Calculated properties

We ran r2SCAN meta-GGA on W2CoPt [Pmm2] and found that its density of states within about 0.2 eV of the Fermi level is 0.526 states/eV per atom and its mean Fermi velocity is 4.835 10⁵ m/s.
When MoSnTe4 [P3m1] is calculated with vdW-DF-cx, the density of states within about 0.2 eV of the Fermi level is 0.639 states/eV per atom.
When Sn2SiGe3 [Imm2] ((001)-plane biaxial strain: -1%) is calculated with DFT-LDA, the density of states within about 0.2 eV of the Fermi level is 0.029 states/eV per atom, the energy relative to the unstrained cell is 1.838 meV/atom and the mean in-plane stress, positive in tension is -1.196 GPa.
We ran DFT (PBE) on Cu2MgSiS4 [P-3m1] and found that its density of states within about 0.2 eV of the Fermi level is 0.420 states/eV per atom.
We ran PBE+D3(BJ) on BaTl2 [P63/mmc] (remark: doubtful) and found that its density of states within about 0.2 eV of the Fermi level is 0.199 states/eV per atom.
When PdAg3Au2Sn2 [Pm] (+1% biaxial strain in the (010) plane, other dimensions held) is calculated with DFT-LDA, the density of states within about 0.2 eV of the Fermi level is 0.304 states/eV per atom.
When RuCuAl4 intermetallic [I422] (uniaxial [110] strain of +0.5%) is calculated with optB88-vdW, the density of states within about 0.2 eV of the Fermi level is 0.517 states/eV per atom, the energy relative to the unstrained cell is 0.202 meV/atom and the uniaxial stress, positive in tension is 0.729 GPa.
When Zr3N2 (zirconium nitride) [R-3m] is calculated with r²SCAN+rVV10, the density of states within about 0.2 eV of the Fermi level is 0.437 states/eV per atom.
When Si3NbC4 [Cmmm] is calculated with r²SCAN+rVV10, the density of states within about 0.2 eV of the Fermi level is 0.191 states/eV per atom.
When cubic LuH2 is calculated with vdW-DF-cx, the density of states within about 0.2 eV of the Fermi level is 0.191 states/eV per atom and the mean Fermi velocity is 7.236 10⁵ m/s.
When VSn2S3Se3 [P3m1] (-2% biaxial strain in the (0001) plane) is calculated with PBE+D3(BJ), the density of states within about 0.2 eV of the Fermi level is 0.196 states/eV per atom, the spin polarisation near the Fermi level is 65.66 %, the largest spin moment on one atom is 1.178 μB, the energy relative to the unstrained cell is 7.877 meV/atom and the mean in-plane stress, positive in tension is -2.994 GPa.
We ran WC on MnCo2Pt3Ni2 intermetallic [P4mm] and found that its density of states within about 0.2 eV of the Fermi level is 1.389 states/eV per atom, its spin polarisation near the Fermi level is -18.32 % and its largest spin moment on one atom is 2.607 μB.
We ran rVV10 on HfTiN (hafnium titanium nitride) [Cmmm] ((001)-plane biaxial strain: -1.5%) and found that its density of states within about 0.2 eV of the Fermi level is 0.452 states/eV per atom.
When AuSn8Sb (gold tin antimonide) [C222] is calculated with DFT-LDA, the density of states within about 0.2 eV of the Fermi level is 0.477 states/eV per atom.
We ran r2SCAN meta-GGA on Mn6AlBSb [P-6] and found that its density of states within about 0.2 eV of the Fermi level is 0.548 states/eV per atom, its spin polarisation near the Fermi level is -25.11 % and its largest spin moment on one atom is 3.215 μB.
We ran r2SCAN meta-GGA on Zr2MoRu3Si3 (zirconium molybdenum ruthenium silicide) [Amm2] (uniaxial [100] strain of +2%) and found that its density of states within about 0.2 eV of the Fermi level is 0.544 states/eV per atom, its energy relative to the unstrained cell is 2.513 meV/atom and its uniaxial stress, positive in tension is 2.627 GPa.